Simulation summary

Crystal, Space group, Case, Theory, Result
monoclinic ReMoS₄, No. 12, "sheet, 2-layer stack", PBE+D3(BJ), N(E) within ~0.2 eV of EF 0.463 states/eV per atom
Mg3Lu, -, "(111) film, about 10 Å thick", LDA, N(E) within ~0.2 eV of EF 0.809 states/eV per atom
HfW, Pm-3m, "(110) surface, 7.0 Å film", PBE, N(E) within ~0.2 eV of EF 1.338 states/eV per atom
Fe2Co, -, "(010) film, about 8 Å thick ({110} on the underlying cubic axes), with Mn for the outermost Fe", PBEsol, N(E) within ~0.2 eV of EF 1.342 states/eV per atom; spin polarization near EF -5.39 %; maximum spin magnetic moment on a single atom 2.734 Bohr magnetons